DFT results

Compound  Symmetry  Case  Theory  Remark  Result
Ta₁₀W₈CoRu  I4/mmm  -  GGA-PBEsol  -  formation energy per atom -0.1 eV per atom
ZrZnInAl  Pmmm  -  BEEF-vdW  -  DOS near EF (about ±0.4 eV) 0.286 states/eV per atom
Sc₅GeTe₅  P1̄  Se dopant on a Te site (site 3 of 3), sublattice concentration 1/15  HSE  -  substitution energy E_sub -0.7 eV
Ba₂TiMnSe₆(101̄0) slab  P3̄m1  12.0 Å thick film  HSE  not the ground state; doubtful  computed band gap 0.2 eV
InAuNiSn  P3m1  neutral missing Sn atom (site 2 of 3), supercell size: 36 atoms, reference: pure elements  GGA-PBEsol  doubtful  defect formation enthalpy ΔHf 2.3 eV
PdPtGe2S8  C2/m  -  DFT-LDA  doubtful: it relaxed to a cell whose proportions differ from the given one's by over 8%  formation energy per atom -0.6 eV per atom
TaMn4Al3  P4/mmm  (110) surface, 4.2 Å film  HISS  doubtful: it includes the strain energy of another functional's geometry  surface energy 1.5 J/m^2
CsTiTe₂(001) slab  C2/c  5.9 Å thick film  PET-OMat-S+D3(BJ) (machine-learned potential)  -  surface energy 0.6 J/m^2
VMoSi₄  Cmme  -  BEEF-vdW  -  DOS near EF (about ±0.4 eV) 0.324 states/eV per atom
Ru₃AuAl₄  Pmmm  Si dopant on an Al site (next to 6 Al and 8 Ru), sublattice concentration 1/16  GGA-PBEsol  -  DOS near EF (about ±0.4 eV) 0.225 states/eV per atom
Gd3CoAlS7  P63  neutral Co-on-Gd antisite, 24-atom cell, from the pure elements  MACE-MPA-0 (machine-learned potential)  -  defect formation enthalpy ΔHf 5.8 eV
SnZrO₃  R3̄  ultrathin sheet, 2-layer  DFT-LDA  -  E_vac − E_CBM 2.9 eV
BaAg₂Te₂(010) slab  Pnma  6.9 Å thick film  HISS  -  ionization potential (IP) 4.7 eV
ordered Sc₂LiAl₁.₅Ga₀.₅  Amm2  -  GAM  doubtful: it relaxed to a cell whose proportions differ from the given one's by over 8%  cell volume per atom 19 A^3/atom
Nb₃W₂Mo(110) slab  P4mm  4.5 Å thick film  r²SCAN  -  DOS near EF (about ±0.2 eV) 1.185 states/eV per atom
TaIrNiZn  I-4m2  (100) surface, 7.8 Å film  MVS  -  DOS near EF (about ±0.2 eV) 0.579 states/eV per atom
Ta₂PtAl₃  R3̄m  neutral Pt-on-Ta antisite, supercell size: 24 atoms, reference: pure elements  AM05  doubtful: it includes the strain energy of another functional's geometry  defect formation enthalpy ΔHf 0.6 eV
Si₆CGe₅  C2  Sn dopant on a Si site (site 2 of 3), sublattice concentration 1/24  GGA-PBEsol  -  computed energy gap between occupied and unoccupied states 0.119 eV
ordered NbW₀.₅Mo₀.₅  P4/mmm  -  rev-vdW-DF2  -  DOS near EF (about ±0.4 eV) 0.645 states/eV per atom
Ti₂NbAl₃  P3̄m1  -  SevenNet-l3i5 (machine-learned potential)  -  formation energy per atom -0.3 eV per atom
CoZnSb  F-43m  neutral Sb interstitial, 24-atom cell, from the pure elements  r²SCAN  -  defect formation enthalpy ΔHf 1.8 eV
Mg3Y3Au2Al  P31m  -  OFR2  -  DOS near EF (about ±0.4 eV) 0.599 states/eV per atom
CuZrF6  C2/m  -  HSE  doubtful  cell volume per atom 16 A^3/atom
Na₂ScO₆I  R3̄  -  r²SCAN  -  a-axis length 5.480 Å; lattice constant c 13.44 Å; density 4.474 g/cm3; avg. NN distance rNN 1.987 Å; minimum interatomic distance 1.870 Å
ordered Mg₀.₂₅Zn₀.₇₅Se  P4̄3m  neutral missing Se atom, calculated in a cell of 32 atoms  WC  -  computed widest DOS gap near the Fermi level EF 1.845 eV; computed energy gap between occupied and unoccupied states 1.845 eV
InAl2As3  P1  Ga substituting for In (site 2 of 2), 1 in 4  r²SCAN  -  a-axis length 4.088 Å; cell length b 7.082 Å; lattice constant c 10.81 Å; average nearest-neighbor distance at the 4-coordinate dopant site 2.465 Å; volumetric strain based on volume per atom -1.851 %
MgYAl(101̄0) slab  P6̄2m  19.0 Å thick film  r²SCAN  -  DOS near EF (about ±0.2 eV) 0.545 states/eV per atom
Nb4FeP  P4/mcc  Zr substituting for Nb, 1 in 16  HSE  -  DOS near EF (about ±0.4 eV) 0.642 states/eV per atom
MgVO₂  C2/m  Sr dopant on a Mg site, sublattice concentration 1/8  r²SCAN+rVV10  -  substitution energy E_sub 1.9 eV
SnSi₂Ge₃(110) slab  C2/m  H-terminated 7.9 Å slab  r²SCAN  -  centre-to-centre vertical distance between the film's highest and lowest atoms other than hydrogen 6.995 Å; minimum interatomic distance excluding H atoms 2.335 Å
ordered KI₀.₅Cl₀.₅  P4/mmm  -  GGA-PBEsol  -  ΘD (elastic) 166.1 K
LaCoNi  P6̄m2  -  r²SCAN  doubtful: the average over energy may be far from the value at the Fermi level itself, and can even change the other way  DOS near EF (about ±0.4 eV) 1.335 states/eV per atom